Simulation summary

Crystal & Space group & Case & Functional & Result & experiment \\
\hline
CoGa2GeNi2 & #65 & - & r2SCAN & formation energy -0.26 eV/atom & - \\
L21 AlPd2Sc & - & - & r2SCAN & hyperbolic window width ΔE 0.00 eV; chroma in the L*a*b* color space 20; CIE L* 69; a* (CIE 1976 L*a*b*) 18; CIELAB b* 8; minimum plasma frequency over polarization directions 5.94 eV & - \\
mercury(II) orthoborate & #167 & - & PBEsol & magnetic moment per atom 0.00 μ_B/atom & - \\
Ba2Cl6Mg & #189 & - & r2SCAN, of the electrons alone, at long wavelengths & Δn 0.028; RI 1.817 & Ba2Cl6Mg (phase not stated): refractive index 1.718 (at 589 nm, least principal value) \\
silicon dibromide & #62 & - & HSE06 & calculated E_gap 2.63 eV & - \\
LiScSe2 & R-3m & - & r2SCAN & high-frequency relative permittivity 7.17 & - \\
BaGa2In2 & #139 & - & r2SCAN & r2SCAN resistivity of a square wire of width 8 nm at 300 K 48.0 uOhm cm & - \\
BaSbO3 & Pm-3m & - & r2SCAN & volumetric mass density 6.70 g/cm^3; energy relative to competing phases 106 meV per atom; atomisation energy per atom 4.78 eV/atom; density of states at the Fermi level 0.14 per eV per atom & - \\
AsCuMg2S & #156 & - & r2SCAN & volumetric mass density 3.47 g/cm^3; energy relative to competing phases 63 meV per atom; atomisation energy per atom 3.50 eV/atom & - \\
BiMgNa & #129 & - & r2SCAN+rVV10 & volumetric mass density 4.99 g/cm^3; energy relative to competing phases -96 meV per atom; atomisation energy per atom 2.35 eV/atom & - \\
FMgNZn & #123 & element: Zn & PBEsol, harmonic & lowest non-acoustic phonon frequency at Γ using the PBEsol functional (negative values denote imaginary modes) 68 cm^-1; highest Γ-point phonon frequency without LO-TO splitting (PBEsol) 723 cm^-1; minimum phonon wavenumber over wave vectors that double the unit cell (DFT-PBEsol, negative when imaginary) 64 cm^-1; largest imaginary phonon frequency from PBEsol (shown as negative, 0 if none) 0 cm^-1; highest phonon frequency calculated with PBEsol 813 cm^-1; average phonon frequency (PBEsol) 283 cm^-1 & - \\
Hf3HgB4 & P-6m2 & - & PBEsol & smallest principal value of the phonon-limited resistivity tensor at 300 K with spin-orbit coupling (SOC) 8.42 uOhm cm; resistivity anisotropy ρ_max/ρ_min with SOC 9.51; ρph(77 K) from Ziman's formula (SOC included) 1.90 uOhm cm; phonon-limited temperature coefficient of resistivity α (300 K, SOC included) 0.393 % per K; electron transport lifetime τtr at 300 K (Drude model, SOC included) 23.8 fs; PBEsol+SOC intraband plasma frequency 4.14 eV & - \\
ordered Cs0.5K0.5LaO2 & #6 & - & r2SCAN, of the electrons alone, at long wavelengths & RI 1.910; Δn 0.111 & - \\
As2K2Sb & #12 & - & PBE & volumetric mass density 3.13 g/cm^3; energy relative to competing phases 84 meV per atom; atomisation energy per atom 2.39 eV/atom & - \\
Rb2ZrSnTe4 & C2/c & - & r2SCAN+rVV10 & lowest optical phonon frequency 27 cm^-1; highest optical phonon frequency for q → 0 including the nonanalytic term 204 cm^-1 & - \\
2H-niobium ditelluride & - & - & r2SCAN+rVV10 & calculated E_gap 0.00 eV & NbTe2 (phase not stated): band gap 0 eV (metallic, no gap) \\